We ran r²SCAN+rVV10 on H2S2Sr (P-3m1, #164) and found that its H–S nearest-neighbor distance is 1.34 Å and its Sr–S nearest-neighbor distance is 3.00 Å.